Crystal  Case  Theory  Remark  Frozen-geometry removal energy E_rem of neutral H [eV]
rearranged form of amorphous HfO2 with F, then modified (added HF: 0.8 per nm²)  recoil ejection of H from the surface, H bonded to 1 surface O atom and 2.64 Å lower than the highest atom, initial velocity along the outward normal, 1.19 nm² supercell, T = 0 K  PBEsol on r2SCAN geometries  not checked against measurements; a learned potential made the glass  5.56